DFT results

r²SCAN run on substitutional tin on an nickel site in a-Ni55W45, mean of the per-site values (remark: not checked against measurements; a learned potential made the glass; some hops end in hardly any well; only 1 site gave a value; sites were chosen for an easy hop of the host's atom) finished: vacancy exchange barrier with a neighboring Ni vacancy = 1.46 eV